Computed values

Ag₇Ni (space group C2/m, No. 12) by r2SCAN -> mean distance from the Ni site to its 12 nearest neighbours 2.780 Å
Ni₃Pt₂Ag (space group Cm, No. 8) by PBEsol -> mean distance from the Ni site to its 12 nearest neighbours 2.631 Å